Computed values

In at the fcc Cu Σ19(331)[1-10] symmetric tilt grain boundary, one solute atom per 1.11 nm² by r2SCAN meta-GGA (remark: not checked against measurements) -> surface binding energy of the solute relative to a substitutional site in bulk Cu, negative for binding, at the most stable site on either fracture surface -1.31 eV
phosphorus at the coherent interface between copper (111) and bilayer hexagonal BN, one solute atom per 0.66 nm², matched at 1:1 surface cells, rotated by 0°, BN strained by 0.7% and 0.7% by r2SCAN+rVV10 (remark: not checked against measurements; an idealized interface, with no sites tried inside the BN; includes a transfer of charge that parted faces wouldn't have) -> surface segregation energy E$_{seg}$^surf relative to substitution in bulk Cu, solute on the BN fracture surface (negative if bound) 3.42 eV
Nb at the Cu(111)/TiN(111) coincidence interface with N-terminated TiN, one solute atom per 0.66 nm², matched at 4:3 surface cells, rotated by 30°, TiN strained by -2.4% and -2.4% by r2SCAN meta-GGA (remark: not checked against measurements; an idealized interface, with no sites tried inside the TiN; may depend strongly on the coverage; the two sides sheared, so it depends on the coverage) -> surface segregation energy E$_{seg}$^surf relative to substitution in bulk Cu, solute on the TiN fracture surface (negative if bound) -3.62 eV